We ran r²SCAN+D3(BJ) on AlGa3O4F4 in P3m1, No. 156 and found that its single-crystal elastic constant C13 is 46.38 GPa, its single-crystal elastic constant C33 is 437.7 GPa, its single-crystal elastic constant C44 is 55.66 GPa and its Voigt-Reuss-Hill Poisson ratio ν_VRH is 0.322.